First-principles data

formula; symmetry; case; theory; remark; result
LuVCo4; F-43m, cubic; -; DFT (PBEsol); doubtful; "density of states within about 0.4 eV of the Fermi level 1.518 states/eV per atom; spin polarisation near the Fermi level -36.94 %; largest spin moment on one atom 1.105 μB"
Ti2Co3Ir3; R-3m, rhombohedral; 1 + 1 superlattice; SOGGA; -; density of states within about 0.4 eV of the Fermi level 1.108 states/eV per atom
beta-MoGe2; I4/mmm, tetragonal; -; HSE06 hybrid DFT; -; density of states within about 0.4 eV of the Fermi level 0.108 states/eV per atom
YRuPd; Imma; -; r2SCAN meta-GGA; -; density of states within about 0.4 eV of the Fermi level 0.642 states/eV per atom